r²SCAN gives ZrAuLi₂ [Pmm2] a mean atomic volume of 18.3 Å3/atom.

HISS+SOC gives BaMg₄GeSi₂ [P4/mmm] a calculated bandgap energy of 0.00 eV.

PBEsol+DMFT gives Zr3TiP2Se4 [Pm] a largest screened d-shell local moment in the paramagnetic phase of 0.119 Bohr magnetons, a largest instantaneous d-shell magnetic moment of 1.552 Bohr magnetons and a ratio of the quasiparticle effective mass to the band mass of 1.063.

SOGGA gives Rh₂Cd₃AuZn₆ [I4mm] a DOS within ~0.4 eV of E_F of 0.304 states/eV per atom.

PET-OMat-S (machine-learned potential) gives SnTaGe2 [Pmc21] (remark: doubtful: it relaxed to a cell whose proportions differ from the given one's by over 8%) a mean atomic volume of 22.0 Å3/atom.

HSE predicts that YAuGa [P63/mmc] has a calculated bandgap energy of 0.00 eV.

SCAN predicts that Cs2NaTaTe4 [I-42m] has a harmonic mean of the directional hole effective masses of 0.888 m_0.

GGA-PBEsol gives KRbMg2Ag2Te4 [C222] a calculated bandgap energy of 1.42 eV.

AM05 predicts that Cd₃MnSe₄ [R3m] (remark: not the ground state) has a magnetization M of 0.62 μ_B/atom.

SevenNet-0 (machine-learned potential) predicts that MgTi2Mo [P4/mmm] (remark: doubtful: it relaxed to a cell whose proportions differ from the given one's by over 8%) has a mean atomic volume of 18.1 Å3/atom.

r²SCAN+rVV10 predicts that Ca₂MnO₃ [P3̄m1] (remark: doubtful) has a harmonic mean of the directional hole effective masses of 1.543 m_0.

DFT-LDA predicts that PdRh₂Al₃ [P3̄m1] has a formation enthalpy of -1.00 eV/atom.